{"formula": "UIr₂Ge₂", "sg": "I4/mmm", "case": "(001) biaxial strain, ε = +3%", "xc": "CHGNet 0.3.0 (machine-learned potential)", "remark": "not the ground state", "volume [Å³/atom]": 17.9}
{"formula": "Lu₄CO₃", "sg": "Cmmm", "xc": "PBEsol", "heat of formation [eV per atom]": -2.42}
{"formula": "Ag₂HgSnS₂Te₂", "sg": "C2", "xc": "TPSS", "remark": "doubtful: it includes the strain energy of another functional's geometry", "heat of formation [eV per atom]": -0.12}
{"formula": "AsCl5", "sg": "C2/m", "case": "at 0.5 GPa", "xc": "r2SCAN+D3(BJ)", "volume [Å³/atom]": 25.3}